First-principles data

We ran r2SCAN+rVV10 on a top Cu atom (originally bonded to 3 Cl) carrying 1 acnac (the surface has 1 Cl fewer; acnac = 4-iminopent-2-en-2-olate) on (110) facet of CuCl (1.60 nm² cell) (remark: the whole slab distorted, so it may not be the real surface) and found that its atoms-in-molecules (AIM) Bader charge of Cu is 0.66 e, its total Bader charge of the ligands is -0.57 e, its Cu atom outward displacement is -0.02 Å, its smallest bond length linking the copper atom to the surface is 2.25 Å and its number of surface atoms still bonded to the Cu atom is 2.